Computed values

Formula, Symmetry, Functional, Result, measured
skutterudite RhSb3, -, revPBE+D3, elastic constant C33 197 GPa; elastic constant C44 48.0 GPa; elastic constant C66 48.0 GPa, -
RbTi2(PO4)3, R-3c, HSE06+D3, elastic constant C33 253 GPa; elastic constant C44 91.2 GPa; elastic constant C66 54.1 GPa, -
C54 TiSi2, "Fddd, No. 70", SCAN, elastic constant C33 427 GPa; elastic constant C44 76.8 GPa; elastic constant C66 120 GPa, -
rock-salt LiH, -, HSEsol, elastic constant C33 91.6 GPa; elastic constant C44 51.1 GPa; elastic constant C66 51.1 GPa, "C44 46.04 GPa (single crystal, 298 K, natural Li isotopes, adiabatic)"
rock-salt RbF, -, revPBE, elastic constant C33 35.6 GPa; elastic constant C44 10.5 GPa; elastic constant C66 10.5 GPa, C44 9.3 GPa (295 K)
Mg10Si3O14(OH)4, "Pnn2, No. 34", BEEF-vdW, elastic constant C33 259 GPa; elastic constant C44 79.3 GPa; elastic constant C66 80.5 GPa, -
BeTe, F-43m, PBE+D3, elastic constant C33 103 GPa; elastic constant C44 53.5 GPa; elastic constant C66 53.5 GPa, -
huntite-type GdFe3(BO3)4, -, HSE06+D3, elastic constant C33 221 GPa; elastic constant C44 51.7 GPa; elastic constant C66 76.4 GPa, -
chalcopyrite CuGaSe2, I-42d, PBE+D3, elastic constant C33 91.8 GPa; elastic constant C44 40.6 GPa; elastic constant C66 41.3 GPa, -
scheelite-type HfGeO4, -, r2SCANh, elastic constant C33 353 GPa; elastic constant C44 88.3 GPa; elastic constant C66 119 GPa, -
L12 ScAl3, -, HSEsol, elastic constant C33 204 GPa; elastic constant C44 81.6 GPa; elastic constant C66 81.6 GPa, -
Ni2SiO4 spinel, -, PBE+U, elastic constant C33 319 GPa; elastic constant C44 98.5 GPa; elastic constant C66 98.5 GPa, "C44 106 GPa (spinel, single crystal, 298 K)"
LiN3, "C2/m, No. 12", optB88-vdW, elastic constant C33 148 GPa; elastic constant C44 1.8 GPa; elastic constant C66 21.7 GPa, -
Mo, -, r2SCAN0, elastic constant C33 562 GPa, -
B2 YMg, -, HSEsol, elastic constant C33 61.1 GPa; elastic constant C44 45.5 GPa; elastic constant C66 45.5 GPa, C44 39 GPa
C14 TiCr2, "P6_3/mmc, No. 194", revPBE+D3, elastic constant C33 321 GPa; elastic constant C44 64.6 GPa; elastic constant C66 98.8 GPa, -